DFT results

crystal	symmetry	method	remark	energy of formation [eV per atom]	experimental value
Zn$_{2}$RhSc$_{3}$	No. 123	r²SCAN	-	-0.64	-
TiCaLa$_{2}$O$_{6}$	No. 148	MACE-MPA-0 (machine-learned potential)	-	-3.43	-
PNbO$_{4}$	No. 88	LDA	doubtful: it includes the strain energy of another functional's geometry	-2.32	-
Ru$_{2}$CaS$_{4}$O$_{2}$	No. 5	LDA	doubtful: it includes the strain energy of another functional's geometry	-1.02	-
Cu$_{4}$Si	No. 121	r²SCAN	-	0.08	-
Ta$_{2}$CN	No. 156	MS1	-	-0.24	-
Ti3GaN2	P63/mmc	LDA	doubtful: it includes the strain energy of another functional's geometry	-1.75	-
SrCa2Sb2	P-3m1	PET-OMat-S+D3(BJ) (machine-learned potential)	-	-1.02	-
Sr3Ga2SnPb	Imm2	MS-PBEl	-	-0.59	-
NiSn2	Fm-3m	r²SCAN	-	-0.13	-
Hf2TiSe6	R-3	optB88-vdW	doubtful: it includes the strain energy of another functional's geometry	-1.36	-
SnMnRb$_{2}$S$_{4}$	No. 121	r2SCAN+rVV10	-	-1.17	-
Ti2V3Pd	R-3m	MACE-MPA-0 (machine-learned potential)	-	-0.10	-
InGaAlN3	Cmc21	r²SCAN	-	-0.75	-
Ga$_{4}$Te$_{2}$SeS	No. 160	N12	doubtful: it includes the strain energy of another functional's geometry	-0.41	-
SrCaLa4In2N2	I4/mmm	PET-MAD-S 1.6 (machine-learned potential)	-	-1.00	-
Pt$_{2}$RuSc$_{3}$	No. 123	WC	-	-1.06	-
ZrLaAs	No. 129	MS-PBEl	-	-1.04	-
Cs3LiMoWO8	P3m1	HSE	-	-2.13	-
Zr$_{2}$Sc$_{3}$LaMg$_{2}$O$_{2}$	No. 69	GGA-PBEsol	-	-1.19	-
Re$_{3}$S$_{5}$Te	No. 8	rVV10	-	-0.30	-
ZnHgMg$_{2}$S$_{4}$	No. 160	GGA-PBEsol	-	-0.95	-
Sn$_{2}$MgS$_{2}$Se	No. 71	r2SCAN+rVV10	-	-0.80	-
ZrPtF$_{6}$	No. 148	r²SCAN	-	-2.66	-
chalcopyrite SnZnP$_{2}$	-	N12	-	-0.20	formation enthalpy -86.6 kJ/mol
Heusler SnFeCo$_{2}$	-	SevenNet-0 (machine-learned potential)	-	-0.07	-
NiLuSiN	No. 129	LDA	-	-1.28	-
LiAu2SbS4	I-4	r²SCAN	-	-0.30	-
Ca3PBrI2	Pm	r2SCAN+SOC	-	-1.77	-
Cd3Mg2S4Te	R3m	PET-OMat-S+D3(BJ) (machine-learned potential)	-	-0.86	-
CdZn4S3Te2	Imm2	r²SCAN	-	-0.74	-
NbOIBr$_{2}$	No. 5	optB88-vdW	-	-1.86	-